Simulation summary

monoclinic HfO2 (space group P21/c), S on O's site next to Ta on Hf's site, charge -1, spin 1, on the O site with 3 Hf at a mean 2.08 Å, about C1 symmetry, nucleus: Hf with 7 O at 2.06 to 2.25 Å, 3.32 Å from the atom with the most spin | r²SCAN on HSE06 geometries (remark: hardly checked against measurements for such a metal; the isotropic part lacks core polarization) | A_iso(¹⁷⁷Hf): 4.22 MHz | dipolar ¹⁷⁷Hf hyperfine coupling constant T (A∥ = a_iso + 2T): -0.14 MHz